Calculations on the reaction Ni(acac)2* + H* → Ni(acac)* + Hacac* on Ni/Si-terminated NiSi(111) (Hacac: acetylacetone (enol), acac: acetylacetonate) with rev-vdW-DF2 (remark: this method missed its lab check; an adsorbed state has a lower form, perhaps behind a barrier; only an estimate, as no saddle converged) yield an activation barrier from the separately adsorbed reactants of 0.71 eV.